First-principles data

amorphous SiO2 with 4.1 OH/nm², reaction O-[C5H13O2Si]* + Hf(OtBu)4 → O-Hf(OtBu)3* + [C5H13O2Si]OtBu (Hf(OtBu)4 = tetrakis(tert-butoxo)hafnium) at a full inhibitor layer of trimethoxy(propyl)silane (bound by Si(nPr)(OMe)3 + H* → SiC5H13O2* + CH4O; 2.8 per nm²), in-plane cell area 1.45 nm², pressure of the gas 10 Pa
functional: transition-state theory on ωB97M-V//r²SCAN+rVV10
remark: not checked against measurements; from a constrained structure, not a true saddle; one patch of a glass that a learned potential made; the slab has a lower form; with estimated vibrations
log10 of the forward rate constant from the adsorbed state (s⁻¹) at 250 °C: -37.5